Calculations on the band of the rock of CH3 bonded to N (mixed with the antisymmetric deformation of CH3 bonded to N; the highest in wavenumber of 3 such; one mode per cell) at the reacting site after the step SiMe3(NMe2) → SiMe3* + NMe2* on clean Si(100)-p(2×2) with buckled dimers (A_cell = 1.2 nm²) with r²SCAN+rVV10 (remark: not checked against measurements; this method's intensities are noisy on Si and Ge, and weak ones by twofold or more; the product may have lower forms) yield an IR intensity per cell with the field normal to the surface of 9.2 km/mol.
Calculations on the band of the antisymmetric deformation of CH3 bonded to C (mixed with the antisymmetric deformation of CH3 bonded to N; scissor of CH2 bonded to C and N; 7 modes per cell) at the reacting site after the step N-H* + Hf(NEtMe)4 → N-Hf(NEtMe)3* + HNEtMe on (0001) surface of β-Si₃N₄ bearing 6.0 NH₂ and 6.0 NH per square nanometer (A_cell = 1.5 nm²) with GGA-PBEsol (remark: not checked against measurements; the product may have lower forms; rough, from few k-points) yield an IR intensity per cell summed over both in-plane directions of 48 km/mol.
Calculations on the band of the Si-O stretch of OH bonded to Si (mixed with the motion of the slab's own bonds; one mode per cell) at the reacting site after the step O-HfCl3* + NH3 → O-HfCl2(NH2)* + HCl (earlier: HfCl4 binds at O-H and loses Cl as HCl) on α-cristobalite SiO₂(101) surface with 4.9 single silanol groups per nm² (A_cell = 1.6 nm²) with r²SCAN+rVV10 (remark: not checked against measurements; the product may have lower forms) yield an IR intensity per cell with the field normal to the surface of 45 km/mol.
Calculations on the band of the O-H stretch of OH bonded to two Al (the lower in wavenumber of 2 such; one mode per cell) at the reacting site before the step O-H* + SiMe3Cl → O-SiMe3* + HCl on OH-terminated α-Al₂O₃(0001) with 15.3 bridging OH nm⁻² (A_cell = 1.4 nm²) with HSE06-D3(BJ) (remark: not checked against measurements) yield an IR intensity per cell with the field normal to the surface of 10 km/mol.
With GGA-PBEsol, we obtain for the band of the bend of OH bonded to two Hf (mixed with the W-O stretch of O bonded to W; the highest in wavenumber of 4 such; one mode per cell) at the reacting site after the step O-H* + WF6 → O-WF5* + HF on hydroxylated monoclinic HfO2(-111), with 2.3 terminal OH and 2.3 bridging OH per nm² (1.3 nm² cell) (remark: not checked against measurements; the product may have lower forms; rough, from few k-points) an IR intensity per cell summed over both in-plane directions of 110 km/mol.
With GGA-PBEsol, we obtain for the band of the rock of SiH3 bonded to Ge (4 modes per cell) at the reacting site after the step Si2H6(g) → SiH3* + SiH3* (at the two atoms of one dimer (bare Ge and bare Ge)) on (2×1) Ge(001) with H termination everywhere else (A_cell = 2.6 nm²) (remark: not checked against measurements; the product may have lower forms; rough, from few k-points) an IR intensity per cell summed over both in-plane directions of 78 km/mol.
With GGA-PBEsol, we obtain for the band of the O-H stretch of hydrogen-bonded OH bonded to two Ga (the highest in wavenumber of 4 such; 2 modes per cell) on hydroxylated β-Ga2O3(010), with 5.8 terminal OH and 5.8 bridging OH per nm² (1.4 nm² cell) (remark: not checked against measurements; rough, from few k-points) an IR intensity per cell summed over both in-plane directions of 1800 km/mol.
Calculations on the band of the Si-O stretch of O bonded to Si and two Zr (mixed with the skeletal bend at Si bonded to three C and O; one mode per cell) at the reacting site after the step O-H* + SiMe3(NMe2) → O-SiMe3* + HNMe2 on OH-terminated monoclinic ZrO₂(1̄11) (4.5 bridging OH nm⁻²) (A_cell = 1.3 nm²) with GGA-PBEsol (remark: not checked against measurements; the product may have lower forms) yield an IR intensity per cell with the field normal to the surface of 200 km/mol.
With r²SCAN+rVV10, we obtain for the band of the C-H stretch of CH2 bonded to C and N (the highest in wavenumber of 3 such; one mode per cell) at the reacting site after the step N-H* + Hf(NEtMe)4 → N-Hf(NEtMe)3* + HNEtMe on AlN(10-10), with one NH2 on each top Al and one H on each top N (0.9 nm² cell) (remark: not checked against measurements; noisy force constants; the product may have lower forms) an IR intensity per cell with the field normal to the surface of 15 km/mol.
Calculations on the band of the antisymmetric deformation of CH3 bonded to Si (6 modes per cell) at the reacting site after the step O-H* + SiMe3(NMe2) → O-SiMe3* + HNMe2 on hydroxylated cubic bixbyite In₂O₃(111) at a bridging OH coverage of 3.4 per nm² (A_cell = 1.8 nm²) with GGA-PBEsol (remark: not checked against measurements; the product may have lower forms; rough, from few k-points) yield an IR intensity per cell summed over both in-plane directions of 10 km/mol.
Calculations on the band of the bend of SiH bonded to two Cl and Si (the lower in wavenumber of 2 such; one mode per cell) at the reacting site after the step SiH2Cl2(g) → SiHCl2* + H* (at the two atoms of one dimer (bare Si and bare Si)) on clean Si0.75Ge0.25(001)-2×1 (A_cell = 2.4 nm²) with rev-vdW-DF2 (remark: not checked against measurements; the product may have lower forms) yield an IR intensity per cell with the field normal to the surface of 65 km/mol.
With r²SCAN+rVV10, we obtain for the band of the torsion of OH bonded to Ga (mixed with the skeletal bend at NH bonded to three Ga; 6 modes per cell) on GaN(101̄0) fully covered with Ga–OH and N–H groups (one adsorbate per top-layer Ga or N) (A_cell = 1.0 nm²) (remark: not checked against measurements; less sure, as it couples to atoms that were held) an IR intensity per cell with the field normal to the surface of 76 km/mol.
With GGA-PBEsol, we obtain for the band of the bend of CH bonded to C and Si (the higher in wavenumber of 2 such; one mode per cell) at the reacting site after the step C2H2(g) → C2H2* (at the two atoms of one dimer (bare Si and bare Si)) on otherwise H-covered 3C-SiC(001)-2×1 (A_cell = 1.5 nm²) (remark: not checked against measurements; the product may have lower forms; rough, from few k-points) an IR intensity per cell summed over both in-plane directions of 26 km/mol.
Calculations on the band of the C-C stretch of CH3 bonded to C (mixed with the rock of CH3 bonded to C; one mode per cell) at the reacting site after the step AsH2C(CH3)3(g) → AsHC(CH3)3* + H* (at two bonded surface atoms (bare Al and bare As)) on clean AlAs(110) (A_cell = 1.4 nm²) with GGA-PBEsol (remark: not checked against measurements; the product may have lower forms; rough, from few k-points) yield an IR intensity per cell summed over both in-plane directions of 0.0 km/mol.